chalcopyrite AlAgTe2, neutral Al vacancy defect by r2SCAN+rVV10 => total magnetic moment change ΔM upon vacancy formation 1.77 μ_B
InHg2LiTe4 (space group I-4), neutral Hg vacancy defect by r2SCAN+rVV10 => total magnetic moment change ΔM upon vacancy formation 0.00 μ_B
CdP2H (space group C2/c), neutral Cd vacancy by r2SCAN => total magnetic moment change ΔM upon vacancy formation 0.43 μ_B
Mo6NiZn3N2 (space group R32), neutral N vacancy by r2SCAN => total magnetic moment change ΔM upon vacancy formation 0.00 μ_B
Sm4RhSn4 (space group C2/m), neutral Sn vacancy by PBEsol (remark: 4f moments left out) => total magnetic moment change ΔM upon vacancy formation 0.00 μ_B
Ga3Ru2Mn (space group P4/mmm), neutral Mn vacancy defect by r2SCAN => total magnetic moment change ΔM upon vacancy formation 4.05 μ_B
zinc blende ZnS, neutral Zn vacancy defect by r2SCAN => total magnetic moment change ΔM upon vacancy formation 1.57 μ_B
Mn3(PO4)2 (space group P21/c), neutral O vacancy by r2SCAN+U => total magnetic moment change ΔM upon vacancy formation 0.00 μ_B